Calculated properties

With r²SCAN+rVV10, we obtain for the reaction BH3 → BH2* + H* (dissociative adsorption) on bare Rh(111) (0.99 nm² cell) (remark: other bonds change too; r2SCAN+rVV10's magnetism here may be an artefact; the saddle covers only a later part of the step) a q<sub>Bader</sub> of the reacting B atom at the TS of 0.98 e and a q<sub>Bader</sub> of the reacting H atom at the TS of -0.06 e.